compound; space group; case; experimental value; method; remark; result
TaHf4ScGe4; P4/m, no. 83; -; -; r²SCAN+DMFT at 600 K with a fixed double counting, paramagnetic; -; "DMFT-calculated electronic gap of the paramagnet 0.0 eV; DMFT quasiparticle mass enhancement m*/mb 1.01; linear specific-heat coefficient γ (DMFT, per f.u.) 17.9 mJ/(mol K²); maximum root-mean-square z component of the instantaneous local moment in DMFT 1.66 μB; largest long-lived local moment along one axis in paramagnetic DMFT 0.07 μB"
CdCoGd4; F-43m, no. 216; double counting: fixed, bands: pbesol, kelvin: 600; -; PBEsol+DMFT at 600 K with a fixed double counting, paramagnetic; -; "DMFT-calculated electronic gap of the paramagnet 0.0 eV; DMFT quasiparticle mass enhancement m*/mb 1.03; linear specific-heat coefficient γ (DMFT, per f.u.) 11.3 mJ/(mol K²); largest long-lived local moment along one axis in paramagnetic DMFT 0.07 μB; maximum root-mean-square z component of the instantaneous local moment in DMFT 1.43 μB"
CdNiLa; P-62m, no. 189; double counting: fixed, bands: r2scan, kelvin: 600; -; r²SCAN+DMFT at 600 K with a fixed double counting, paramagnetic; -; "DMFT-calculated electronic gap of the paramagnet 0.0 eV; DMFT quasiparticle mass enhancement m*/mb 1.09; linear specific-heat coefficient γ (DMFT, per f.u.) 5.6 mJ/(mol K²); largest long-lived local moment along one axis in paramagnetic DMFT 0.05 μB; maximum root-mean-square z component of the instantaneous local moment in DMFT 0.95 μB"
TiVP; Pnma; -; -; r²SCAN+DMFT at 600 K with a fixed double counting, paramagnetic; -; "DMFT-calculated electronic gap of the paramagnet 0.0 eV; DMFT quasiparticle mass enhancement m*/mb 1.20; linear specific-heat coefficient γ (DMFT, per f.u.) 3.3 mJ/(mol K²); maximum root-mean-square z component of the instantaneous local moment in DMFT 1.77 μB; largest long-lived local moment along one axis in paramagnetic DMFT 0.10 μB"
Pt2Ni5; C2/m, no. 12; -; -; r²SCAN+DMFT at 600 K with a fixed double counting, paramagnetic; -; DMFT-calculated electronic gap of the paramagnet 0.0 eV
Al16Co7Hf6; Fm-3m, no. 225; -; -; r²SCAN+DMFT at 600 K with a fixed double counting, paramagnetic; -; "DMFT-calculated electronic gap of the paramagnet 0.0 eV; DMFT quasiparticle mass enhancement m*/mb 1.16; maximum root-mean-square z component of the instantaneous local moment in DMFT 1.33 μB; largest long-lived local moment along one axis in paramagnetic DMFT 0.19 μB"
TiGeSi; Fdd2, no. 43; double counting: fixed, bands: pbesol, kelvin: 600; -; PBEsol+DMFT at 600 K with a fixed double counting, paramagnetic; -; "DMFT-calculated electronic gap of the paramagnet 0.0 eV; DMFT quasiparticle mass enhancement m*/mb 1.12; linear specific-heat coefficient γ (DMFT, per f.u.) 3.1 mJ/(mol K²); largest long-lived local moment along one axis in paramagnetic DMFT 0.09 μB; maximum root-mean-square z component of the instantaneous local moment in DMFT 1.64 μB"
AlFe4Si3; R3, no. 146; double counting: fixed, bands: r2scan, kelvin: 600; -; r²SCAN+DMFT at 600 K with a fixed double counting, paramagnetic; -; "DMFT-calculated electronic gap of the paramagnet 0.0 eV; DMFT local moment μ_loc (instantaneous) 1.626 μB"
AlCo3Fe2; Cmmm, no. 65; double counting: fixed, bands: pbesol, kelvin: 600; -; PBEsol+DMFT at 600 K with a fixed double counting, paramagnetic; -; "DMFT-calculated electronic gap of the paramagnet 0.0 eV; largest long-lived local moment along one axis in paramagnetic DMFT 2.45 μB; maximum root-mean-square z component of the instantaneous local moment in DMFT 2.70 μB"
Mn2TaB4; Immm, no. 71; -; -; r²SCAN+DMFT at 600 K with a fixed double counting, paramagnetic; -; "DMFT-calculated electronic gap of the paramagnet 0.0 eV; maximum root-mean-square z component of the instantaneous local moment in DMFT 2.35 μB; largest long-lived local moment along one axis in paramagnetic DMFT 1.52 μB"
Mn2ZnN; Cmcm; -; -; r²SCAN+DMFT at 600 K with a fixed double counting, paramagnetic; -; "DMFT-calculated electronic gap of the paramagnet 0.0 eV; maximum root-mean-square z component of the instantaneous local moment in DMFT 3.17 μB; largest long-lived local moment along one axis in paramagnetic DMFT 2.77 μB"
Ni8Co2Li; C2/m, no. 12; -; -; r²SCAN+DMFT at 600 K with a fixed double counting, paramagnetic; -; "DMFT-calculated electronic gap of the paramagnet 0.0 eV; maximum root-mean-square z component of the instantaneous local moment in DMFT 1.61 μB; largest long-lived local moment along one axis in paramagnetic DMFT 0.90 μB"
Mn3CoGe; P213; double counting: fixed, bands: r2scan, kelvin: 600; -; r²SCAN+DMFT at 600 K with a fixed double counting, paramagnetic; -; DMFT-calculated electronic gap of the paramagnet 0.0 eV
Ni2Ge; P63/mmc; -; -; PBEsol+DMFT at 600 K with a fixed double counting, paramagnetic; -; "DMFT-calculated electronic gap of the paramagnet 0.0 eV; DMFT quasiparticle mass enhancement m*/mb 1.37; linear specific-heat coefficient γ (DMFT, per f.u.) 5.7 mJ/(mol K²); maximum root-mean-square z component of the instantaneous local moment in DMFT 0.99 μB; largest long-lived local moment along one axis in paramagnetic DMFT 0.10 μB"
W2Tb2C3; C2/m, no. 12; -; -; PBEsol+DMFT at 600 K with a fixed double counting, paramagnetic; "4f levels left out; 4f moments left out"; "DMFT-calculated electronic gap of the paramagnet 0.0 eV; DMFT quasiparticle mass enhancement m*/mb 1.04; linear specific-heat coefficient γ (DMFT, per f.u.) 4.2 mJ/(mol K²); maximum root-mean-square z component of the instantaneous local moment in DMFT 1.70 μB; largest long-lived local moment along one axis in paramagnetic DMFT 0.06 μB"
MoCu3Te4; P-43m, no. 215; -; -; PBEsol+DMFT at 600 K with a fixed double counting, paramagnetic; -; "DMFT-calculated electronic gap of the paramagnet 0.0 eV; DMFT quasiparticle mass enhancement m*/mb 1.24; linear specific-heat coefficient γ (DMFT, per f.u.) 22.7 mJ/(mol K²); maximum root-mean-square z component of the instantaneous local moment in DMFT 1.88 μB; largest long-lived local moment along one axis in paramagnetic DMFT 0.60 μB"
V5GaC2; Amm2; double counting: fixed, bands: r2scan, kelvin: 600; -; r²SCAN+DMFT at 600 K with a fixed double counting, paramagnetic; -; "DMFT-calculated electronic gap of the paramagnet 0.0 eV; DMFT quasiparticle mass enhancement m*/mb 1.27; linear specific-heat coefficient γ (DMFT, per f.u.) 19.9 mJ/(mol K²); largest long-lived local moment along one axis in paramagnetic DMFT 0.42 μB; maximum root-mean-square z component of the instantaneous local moment in DMFT 1.96 μB"
Fe2Pr5B6; R-3m, no. 166; -; -; r²SCAN+DMFT at 600 K with a fixed double counting, paramagnetic; "4f levels left out; 4f moments left out"; "DMFT-calculated electronic gap of the paramagnet 0.0 eV; DMFT quasiparticle mass enhancement m*/mb 1.21; DMFT local moment μ_loc (instantaneous) 1.8 μB; DMFT local moment m_loc on long timescales 0.38 μB"
MnFe3O5; Cmcm; double counting: fixed, bands: pbesol, kelvin: 600; -; PBEsol+DMFT at 600 K with a fixed double counting, paramagnetic; -; "DMFT-calculated electronic gap of the paramagnet 0.0 eV; largest long-lived local moment along one axis in paramagnetic DMFT 4.78 μB; maximum root-mean-square z component of the instantaneous local moment in DMFT 4.80 μB"
AlNiY3S7; P6_3, no. 173; double counting: following, bands: pbesol, kelvin: 600; -; PBEsol+DMFT at 600 K, paramagnetic; -; "DMFT-calculated electronic gap of the paramagnet 2.08 eV; largest long-lived local moment along one axis in paramagnetic DMFT 1.72 μB; maximum root-mean-square z component of the instantaneous local moment in DMFT 1.81 μB"
Al5Rh4Fe; P4/mmm, no. 123; -; -; PBEsol+DMFT at 600 K with a fixed double counting, paramagnetic; -; "DMFT-calculated electronic gap of the paramagnet 0.0 eV; DMFT quasiparticle mass enhancement m*/mb 1.34; linear specific-heat coefficient γ (DMFT, per f.u.) 9.4 mJ/(mol K²); maximum root-mean-square z component of the instantaneous local moment in DMFT 1.66 μB; DMFT local moment m_loc on long timescales 0.37 μB"
Ga2Co21B6; Fm-3m, no. 225; -; -; PBEsol+DMFT at 600 K with a fixed double counting, paramagnetic; -; "DMFT-calculated electronic gap of the paramagnet 0.0 eV; DMFT quasiparticle mass enhancement m*/mb 1.75; linear specific-heat coefficient γ (DMFT, per f.u.) 216.2 mJ/(mol K²); maximum root-mean-square z component of the instantaneous local moment in DMFT 1.61 μB; largest long-lived local moment along one axis in paramagnetic DMFT 0.59 μB"
RuNbSi; Ima2, no. 46; -; band gap = 0 eV (TiFeSi type, oI36, a metal, no gap); PBEsol+DMFT at 600 K with a fixed double counting, paramagnetic; -; "DMFT-calculated electronic gap of the paramagnet 0.0 eV; DMFT quasiparticle mass enhancement m*/mb 1.15; linear specific-heat coefficient γ (DMFT, per f.u.) 5.2 mJ/(mol K²); DMFT local moment μ_loc (instantaneous) 1.741 μB; DMFT local moment m_loc on long timescales 0.19 μB"
Ta3SiC; Cmcm, no. 63; -; -; r²SCAN+DMFT at 600 K with a fixed double counting, paramagnetic; -; "DMFT-calculated electronic gap of the paramagnet 0.0 eV; DMFT quasiparticle mass enhancement m*/mb 1.05; linear specific-heat coefficient γ (DMFT, per f.u.) 5.1 mJ/(mol K²); maximum root-mean-square z component of the instantaneous local moment in DMFT 1.66 μB; largest long-lived local moment along one axis in paramagnetic DMFT 0.00 μB"